ordered MnSe0.5Te0.5, 2D sheet
functional: DFT-HSE06
net magnetic moment μ: 1.39 μ_B/atom

N6 Ti1 V2 W3 in Imm2, No. 44, +3% uniaxial strain along [001]
functional: DFT-r2SCAN
maximum first-shell W–neighbour separation r_max: 2.179 Å
mean transverse strain ε_trans: -0.541 %

Ga4 S1 Se7 Tl4 in Pm, No. 6, +3% biaxial strain in the (001) plane, other dimensions held
functional: r2SCAN+rVV10
remark: doubtful: the gap is so narrow that the bands may be crossed or inverted
calculated smallest direct gap: 0.090 eV

MgBeO2 in P3m1, +1.5% uniaxial strain along [1-100], other dimensions held
functional: DFT-PBEsol
remark: without LO-TO splitting
highest optical phonon frequency at Γ: 834 cm^-1

TiZr2NbSi4 in Pmm2
functional: DFT-PBEsol
E_f: -0.55 eV/atom

B2 cesium bromide
functional: PET-OMAD-S (machine-learned potential)
mean atomic volume: 38.1 Å^3/atom

CaH2 in P42/mnm, at 16 GPa
functional: PET-MAD-S 1.6 (machine-learned potential)
lowest optical-branch frequency at the BZ center (negative for an imaginary mode): -590.8 cm^-1

Ag1 Ru2 Ta1 in Fm-3m, No. 225, at 20 GPa
functional: LDA+SOC
DOS within ~0.2 eV of E_F: 1.159 states/eV per atom
average band velocity magnitude at E_F: 3.384 10⁵ m/s